Calculations on chd adsorbed on Ru(0001) precovered with 1.9 (EtCp) per nm² (1.59 nm² cell, chd: 1,3-cyclohexadiene) with r2SCAN+rVV10//rev-vdW-DF2 (remark: the same calculation in rev-vdW-DF2 missed its lab check on clean surfaces; the clean surface's cell may differ in width) yield a coverage-induced change in adsorption energy from the clean surface (positive if weaker) of 0.44 eV. Calculations on NH3 adsorbed on the Mo(110) surface with 1.7 preadsorbed Cp ligands per nm² (surface cell area 1.75 nm²) with r2SCAN+rVV10//rev-vdW-DF2 (remark: the same calculation in rev-vdW-DF2 missed its lab check on clean surfaces; the clean surface's cell may differ in width) yield a coverage-induced change in adsorption energy from the clean surface (positive if weaker) of 0.22 eV.